Calculated properties

Task: estimate the r2SCAN meta-GGA result for the (100) surface of Mo1 Ta1 [P4/nmm] (8.0-Å-thick slab).
Answer: density of states N(E) averaged over approximately E_F ± 0.2 eV 0.900 states/eV per atom

Q: What does SG4 give for the (010) surface of As1 B3 N1 P1 [Cm] (4.4-Å-thick slab)?
A: The theoretical electronic band gap is 0.37 eV.

Task: estimate the HISS result for Nb3Ru4Al [P4/mmm].
Answer: density of states N(E) averaged over approximately E_F ± 0.2 eV 0.470 states/eV per atom

Task: estimate the GGA-PBEsol result for the (110) surface of Ni1 Ru4 Zr5 [P4/mmm] (9.1-Å-thick slab).
Answer: work function Φ 4.19 eV

Q: What does HSE06 hybrid DFT give for Ba2 Mo1 O6 Ti1 [I4/mmm]?
A: The density of states N(E) averaged over approximately E_F ± 0.4 eV is 0.298 states/eV per atom.

Task: estimate the GGA-PBEsol result for Br3 Cl2 Cs2 O1 W1 [Fmm2].
Answer: theoretical electronic band gap 0.00 eV

Q: What does GGA-PBEsol give for the (010) surface of Al3 Co1 Ir1 Ni1 [Amm2] (6.2-Å-thick slab)?
A: The density of states N(E) averaged over approximately E_F ± 0.2 eV is 0.500 states/eV per atom and the max. atomic spin moment m_s is 0.000 Bohr magnetons.

Task: estimate the DFT-LDA result for C4 Ta3 Zr5 [Cm] (remark: doubtful: it includes the strain energy of another functional's geometry).
Answer: E_form -0.59 eV atom⁻¹

Task: estimate the GGA-PBEsol result for ordered IrIn0.2Ga0.8 [P4/mmm].
Answer: density of states N(E) averaged over approximately E_F ± 0.2 eV 0.279 states/eV per atom, VRH shear modulus G 78.46 GPa, Hill Young's modulus E_H 211.4 GPa, second-order elastic constant C11 366.7 GPa, second-order elastic constant C12 140.4 GPa and second-order elastic constant C13 186.9 GPa

Q: What does PET-MAD-S 1.6 (machine-learned potential) give for the (0001) surface of Cu3 Mg3 Y1 [P63/m] (8.7-Å-thick slab)?
A: The surface formation energy is 1.05 J/m^2.

Task: estimate the HSE06 hybrid DFT result for a neutral tellurium antisite on the selenium site (site 2 of 2) in ordered HgSe0.5Te0.5 [R3m] (32-atom supercell).
Answer: theoretical E_LUMO − E_HOMO 0.000 eV

Task: estimate the HSE06 hybrid DFT result for Sn substituting for In in Li2AgInCl6 [R3] (1 in 4).
Answer: substitutional energy 1.48 eV